Computed values

Pt2SSe2Te (P21) by r²SCAN+rVV10 => mean electron mass 0.62 m_e
Sn2HgS3 (I4/mmm), neutral Sn-on-S antisite (next to 4 Hg and 2 Sn), 30-atom cell by r2SCAN => density of states within about 0.4 eV of the Fermi level 0.223 states/eV per atom